- amorphous SiO2 with 4.1 OH per nm², reaction O-H* + HfCl4 → O-HfCl3* + HCl, 1.45 nm² cell, gas at 10 Pa: transition-state theory on ωB97M-V//r2SCAN+rVV10 (remark: r2SCAN+rVV10 missed its lab check on sticking probabilities; one patch of a glass that a learned potential made; the slab has a lower form) log10 of the net rate per site in s⁻¹, ignoring competing reactions (150 °C) 4.1, log10 of the net rate per site in s⁻¹, ignoring competing reactions (250 °C) 4.1, log10 of the net rate per site in s⁻¹, ignoring competing reactions (350 °C) 4.0, log10 of the net rate per site in s⁻¹, ignoring competing reactions (450 °C) 3.9
- Ru(0001) (clean surface), reaction HfCp(OMe)3 → C8H13HfO3* + H* (by C-H scission; HfCp(OMe)3 = (cyclopentadienyl)trimethoxohafnium) at a full inhibitor layer of (dimethylamino)trimethylsilane (bound by SiMe3(NMe2) → SiC5H14N* + ½ H2; 1.9 per nm²), less one molecule per cell,, at a gas pressure of 10 Pa, in a 1.57 nm² simulation cell: transition-state theory on optB88-vdW//r2SCAN+rVV10 (remark: not checked against measurements; an unconfirmed saddle; assumes that the H is carried off; with estimated vibrations) log10 of the net rate per site in s⁻¹, ignoring competing reactions (150 °C) 4.1, log10 of the net rate per site in s⁻¹, ignoring competing reactions (250 °C) 4.1, log10 of the net rate per site in s⁻¹, ignoring competing reactions (350 °C) 4.1
- amorphous Si3N4 with 4.3 NH2 and 4.3 NH per 100 Å² of surface, reaction N-H* + SiMe3(OMe) → N-SiMe3* + MeOH (SiMe3(OMe) = methoxytrimethylsilane), at a gas pressure of 10 Pa, in a 1.16 nm² simulation cell: transition-state theory on rev-vdW-DF2//r2SCAN+rVV10 (remark: this method missed its lab check on sticking probabilities; a higher saddle may lie on the way; its edge-sharing tetrahedra may be unusually reactive; one patch of a glass that a learned potential made; the slab has a lower form) log10 of the net rate per site in s⁻¹, ignoring competing reactions (150 °C) -11.3, log10 of the net rate per site in s⁻¹, ignoring competing reactions (250 °C) -9.7, log10 of the net rate per site in s⁻¹, ignoring competing reactions (350 °C) -8.6, log10 of the net rate per site in s⁻¹, ignoring competing reactions (450 °C) -7.8
- clean TiN(100), reaction Ru(tmm)(CO)3 → RuC7H6O3* (in which its C bonds to the surface's N; Ru(tmm)(CO)3 = tricarbonyl(trimethylenemethane)ruthenium), at a gas pressure of 10 Pa, in a 1.16 nm² simulation cell: transition-state theory on rev-vdW-DF2//r2SCAN+rVV10 (remark: this method missed its lab check on sticking probabilities; the product can fall back, so it assumes a further step that takes 1 s) log10 of the net rate per site in s⁻¹, ignoring competing reactions (150 °C) -4.8, log10 of the net rate per site in s⁻¹, ignoring competing reactions (250 °C) -6.8, log10 of the net rate per site in s⁻¹, ignoring competing reactions (350 °C) -8.2, log10 of the net rate per site in s⁻¹, ignoring competing reactions (450 °C) -9.2
- bare W(110), reaction pyrrole → NC4H4* + H* (by N-H scission), 1.13 nm² cell, gas at 10 Pa: transition-state theory on optB88-vdW//r2SCAN+rVV10 (remark: r2SCAN+rVV10 missed its lab check on sticking probabilities; assumes that the H is carried off; with estimated vibrations) log10 of the net rate per site in s⁻¹, ignoring competing reactions (150 °C) 2.3, log10 of the net rate per site in s⁻¹, ignoring competing reactions (250 °C) 4.1, log10 of the net rate per site in s⁻¹, ignoring competing reactions (350 °C) 4.4, log10 of the net rate per site in s⁻¹, ignoring competing reactions (450 °C) 4.4
- a-Al2O3 with a surface OH coverage of 7.2 per nm², reaction O-H* + MoO2Cl2 → O-MoO2Cl* + HCl at a full inhibitor layer of ethanethiol (bound by EtSH + OH* → C2H5S* + H2O; 4.5 per nm²), at a gas pressure of 10 Pa, in a 1.11 nm² simulation cell: transition-state theory on r2SCAN+rVV10 (remark: not checked against measurements; an unconfirmed saddle; one patch of a glass that a learned potential made; the separated products may be too high; the slab has a lower form; with estimated vibrations) log10 of the net rate per site in s⁻¹, ignoring competing reactions (250 °C) -5.6, log10 of the net rate per site in s⁻¹, ignoring competing reactions (400 °C) -4.7, log10 of the net rate per site in s⁻¹, ignoring competing reactions (550 °C) -4.2
- a-HfO2 with a surface OH coverage of 6.7 per nm², reaction O-H* + BCl3 → O-BCl2* + HCl, at a gas pressure of 10 Pa, in a 1.19 nm² simulation cell: transition-state theory on ωB97M-V//r2SCAN+rVV10 (remark: r2SCAN+rVV10 missed its lab check on sticking probabilities; includes a surface proton's move; one patch of a glass that a learned potential made; the adsorbed product is no minimum; the products lie above the transition state; the saddle covers only an earlier part of the step; with estimated vibrations) log10 of the net rate per site in s⁻¹, ignoring competing reactions (150 °C) 3.7, log10 of the net rate per site in s⁻¹, ignoring competing reactions (250 °C) 4.3, log10 of the net rate per site in s⁻¹, ignoring competing reactions (350 °C) 4.3, log10 of the net rate per site in s⁻¹, ignoring competing reactions (450 °C) 4.3
- Mo(110) (clean surface), reaction PhCOOH → C7H5O2* + H* (by C-H scission; PhCOOH = benzoic acid), at a gas pressure of 10 Pa, in a 1.12 nm² simulation cell: transition-state theory on rev-vdW-DF2//r2SCAN+rVV10 (remark: this method missed its lab check on sticking probabilities; assumes that the H is carried off; with estimated vibrations) log10 of the net rate per site in s⁻¹, ignoring competing reactions (150 °C) 3.2, log10 of the net rate per site in s⁻¹, ignoring competing reactions (250 °C) 4.2, log10 of the net rate per site in s⁻¹, ignoring competing reactions (350 °C) 4.3, log10 of the net rate per site in s⁻¹, ignoring competing reactions (450 °C) 4.2